Simulation summary

Q: What does DFT (r2SCAN) give for a nitrogen-for-oxygen substitution paired with a titanium-for-gallium substitution (N_O–Ti_Ga) in monoclinic gallia (energetically preferred configuration in each charge state) (remark: the pair may not be bound; the supercell may bias an open shell's anisotropy; not checked against measurements)?
A: The lowest principal value of the force dipole tensor at defect charge q = +1, Fermi level at the top of the valence band (positive when it dilates the crystal) is 1.5 eV, the middle principal elastic dipole moment at charge +1, Fermi level at VBM (sign convention: positive expands the crystal) is 4.6 eV and the highest principal component of the elastic dipole tensor, P_max (charge state +1, Fermi level at the valence band maximum, positive for expansion of the host) is 5.0 eV.

Q: What does B2GP-PLYP-D3(BJ)//ωB97X-D3(BJ) give for the appearance of H⁺ from gaseous SiH3(OH) under electron impact (co-products: SiH2(OH) + 2 e⁻) (remark: not checked against measurements)?
A: The reaction threshold energy from thermochemistry at 0 K is 17.43 eV.

Task: estimate the RPBE//r2SCAN+rVV10 result for the etch step *Ru + *OH + HF(g) → *Ru-F + H2O(g) (HF turning OH into H2O; once the site has reacted with 1 HF) on Ru(0001), with a quarter layer of O in hcp hollows (2×2) (1.01 nm² cell) (remark: not checked against measurements; a better way to the gas may need less).
Answer: desorption energy of the volatile product 0.75 eV

Q: What does DFT (r2SCAN) give for an isolated 0.76 nm thick (100) slab of metallic rhodium (Rh) in Fm-3m (4 atomic planes, ordered array of 6.9 O adatoms per nm² on the upper surface, at 300 K, current flow in the [011] direction) (remark: not checked against measurements)?
A: The ballistic electrical conductance per unit width with a rigid -0.2 eV shift of the Fermi level is 13.0 G₀/nm, the ballistic electrical conductance per unit width with a rigid -0.1 eV shift of the Fermi level is 12.1 G₀/nm, the ballistic electrical conductance per unit width with a rigid +0.1 eV shift of the Fermi level is 13.6 G₀/nm and the ballistic electrical conductance per unit width with a rigid +0.2 eV shift of the Fermi level is 12.2 G₀/nm.

Task: estimate the ωB97M-V//r2SCAN+rVV10 result for the reaction N-H* + AlMe2(OiPr) → N-AlMe2* + iPrOH (AlMe2(OiPr) = isopropoxodimethylaluminium) on a-Si3N4 with 4.3 NH2/nm² and 4.3 NH/nm² (1.16 nm² surface unit cell) (remark: r2SCAN+rVV10 missed its lab check on barriers; a lower path may exist; its edge-sharing tetrahedra may be unusually reactive; one patch of a glass that a learned potential made; the slab has a lower form).
Answer: Ea from the adsorbed state 0.82 eV and ETS relative to the separated reactants -1.18 eV

Task: estimate the PBE0-D3(BJ)//ωB97X-D3(BJ) result for the gas-phase DEA channel Sn(NCO)4 + e⁻ → Sn(NCO)3 + NCO⁻ (remark: not checked against measurements).
Answer: reaction threshold energy from thermochemistry at 0 K 0.06 eV

Task: estimate the hybrid DFT (HSE06) result for Hf2In5 in P4/mbm (crystal structure from r2SCAN).
Answer: ρ₀λ product along a (constant mean free path approximation) 45.9 ×10⁻¹⁶ Ω m², c-axis ρ₀λ figure of merit in the constant-mean-free-path approximation 10.7 ×10⁻¹⁶ Ω m² and ρλ product (constant mean free path, from the direction-averaged conductivity) 21.9 ×10⁻¹⁶ Ω m²

Q: What does DD-RSH-CAM give for Cr on Al's site in AlSb in F-43m (remark: spin-orbit coupling matters here, and is left out; may be too deep; less sure for a partly filled d or f shell; this method missed its lab check)?
A: The (0/-) CTL above the VBM is 0.42 eV and the (0/-) CTL below the CBM is 1.37 eV.